We ran HSE06 on SrHOI (C2/m) and found that its calculated widest gap near the Fermi level is 4.871 eV and its calculated gap between filled and empty levels is 4.871 eV.
We ran r²SCAN+D3(BJ)-ATM on a neutral Te-on-Sc antisite in Sc2SbTe (R-3m) (28-atom cell) and found that its density of states within about 0.4 eV of the Fermi level is 0.430 states/eV per atom.
When Mo5WNb6 (Immm) is calculated with LDA, the density of states within about 0.4 eV of the Fermi level is 0.687 states/eV per atom.
We ran r²SCAN+rVV10 on the point defect Li_Zn in ZnSc4MgO8 (R3m) (1 in 4) and found that its calculated widest gap near the Fermi level is 4.479 eV and its calculated gap between filled and empty levels is 0.000 eV.